Crystal & Symmetry & System & Method & Seebeck coefficient (1e+18 cm⁻³ doping, 900 K) [uV/K] & Seebeck coefficient (1e+19 cm⁻³ doping, 900 K) [uV/K] & Seebeck coefficient (1e+20 cm⁻³ doping, 900 K) [uV/K] \\
\hline
Sr3SiO5 & P4/ncc & electrons & HSE06 with spin–orbit coupling & -525 & -329 & -151 \\